crystal & symmetry & system & method & remark & result \\
\hline
VCd$_{16}$Sn$_{15}$As$_{24}$P$_{8}$ & P1, triclinic & - & r2SCAN+rVV10 & the magnetic order is undecided & magnetic moment 0.02 μB/atom \\
TmCuW2O8 & P2/c & - & r2SCAN meta-GGA & 4f levels left out & computed minimum direct band gap 1.26 eV \\
Pd$_{2}$Si & P$\bar{6}$2m, hexagonal & $\mathrm{O_{i}}$ & r2SCAN meta-GGA & with the framework broken & single-atom oxygen binding energy in the host 0.83 eV \\
antiperovskite Sr3PbO & Pm-3m & (210) surface & r2SCAN+rVV10 & - & work function φ 2.77 eV \\
ZrPd4Au4 & I4/mmm & - & r2SCAN meta-GGA & - & cell volume per atom 16.6 Å³ per atom \\
La4Au3Ge & Pmm2 & - & r2SCAN meta-GGA & the magnetic order is undecided & magnetic moment 0.04 μB/atom \\
Ca$_{3}$BN$_{3}$ & P4/mmm, tetragonal & - & HSE06 hybrid DFT & - & computed minimum direct band gap 1.42 eV; mass density 2.80 g/cm3; E$_{hull}$ (compound itself excluded from the hull) -41 meV/atom \\
Hf2MoAl & P4/mmm & - & r2SCAN meta-GGA & - & incompressibility 136 GPa \\
Pb$_{24}$O$_{47}$F & Pm, monoclinic & non-spin-polarized & r2SCAN meta-GGA & - & cell volume per atom 13.4 Å³ per atom \\
CuIn$_{3}$As$_{2}$Se$_{2}$ & P$\bar{4}$m2, tetragonal & (100) face & r2SCAN meta-GGA & on the CuInAsSe side of (100), next to In and Se & H$_{2}$ dissociated-state energy with the fragments next to each other (r2SCAN meta-GGA) 0.37 eV \\
CdI2-type SiS$_{2}$ & P$\bar{3}$m1, trigonal & $\mathrm{Li_{i}}$ & a hydrogen-like model (on r2SCAN+rVV10's band mass) & a hydrogen-like estimate & donor CTL below the CB minimum 0.06 eV; deepest defect level measured from the nearest band edge 0.06 eV \\
Ca$_{4}$PdCu$_{3}$ & Pmm2, orthorhombic & - & r2SCAN meta-GGA & - & crystal elongation from the Wulff construction 1.02; flatness of the Wulff construction 1.4; largest {hkl} Wulff area fraction 45 %; average surface energy of the equilibrium crystal shape 0.69 J/m^2; formation energy of a 5 nm nanoparticle -0.129 eV/atom; sphericity of the Wulff shape 0.89 \\
Co$_{13}$Pt$_{2}$ & P$\bar{1}$, triclinic & - & r2SCAN meta-GGA & - & incompressibility 205 GPa \\
Pr$_{5}$Si$_{4}$ & P4$_{1}$2$_{1}$2, tetragonal & - & r2SCAN meta-GGA & - & E$_{form}$ -0.75 eV/atom \\
Lu$_{2}$Ru$_{2}$O$_{7}$ & Fd$\bar{3}$m, cubic & (210) face & r2SCAN meta-GGA & - & γ$_{surf}$ 1.85 J/m^2 \\
PtSnO$_{4}$ & I4$_{1}$md, tetragonal & - & r2SCAN meta-GGA & - & incompressibility 228 GPa \\